Simulation summary

At the r2SCAN level, SrPdF6 (space group R-3, rhombohedral) shows a calculated minimum direct band gap of 2.66 eV.
According to r2SCAN, Fe2Co7Ni (space group C2/m, monoclinic) has a magnetic moment of 1.9 μ_B/atom.